compound & space group & case & functional & volumetric mass density [g/cm3] & avg. NN distance r$_{NN}$ [Å] & min. Pd–1NN distance [Å] & largest Pd–ligand distance in the first coordination shell [Å] & strain perpendicular to the (001) plane [%] \\
\hline
L12 PdCu$_3$ & Pm$\bar{3}$m, no. 221 & -2% biaxial strain in the (001) plane & PBEsol & 10.24 & 2.533 & 2.533 & 2.594 & 2.656 \\